Calculated properties

At the PBEsol+SOC level, Mo<sub>2</sub>TiS<sub>3</sub>Se<sub>3</sub> (space group R3, rhombohedral) shows an electronic DOS in a window of about ±0.2 eV centered on the Fermi energy of 0.480 states/eV per atom.